Crystal	Symmetry	Case	Theory	Result
Ga2SiTe	P-4m2, tetragonal	temperature: 600, bands: hse06, carriers: electrons, doping: 19	AMSET without the carriers' screening of phonons (r2SCAN's bands fitted to HSE06's, with spin-orbit coupling)	mobility of electrons at 600 K by AMSET 164 cm²/(V s); mobility of electrons at 600 K by AMSET along the second-best axis 130 cm²/(V s); share of polar phonons in the pure crystal's scattering of electrons at 600 K 93 %; rate at which polar phonons scatter electrons in the pure crystal at 600 K 27.8 per ps; mobility with 10¹⁹ electrons per cm³ at 600 K by AMSET 118 cm²/(V s); conductivity with 10¹⁹ electrons per cm³ at 600 K by AMSET 188 S/cm
CuAlTe2	I-42d	temperature: 600, carriers: electrons, doping: 19	AMSET, without screening, in r2SCAN with spin-orbit coupling	mobility of electrons at 600 K by AMSET 80 cm²/(V s); Seebeck coefficient with 10¹⁹ electrons per cm³ at 600 K by AMSET -425 μV/K; peak power factor with electrons at 600 K by AMSET 48.5 μW/(cm K²)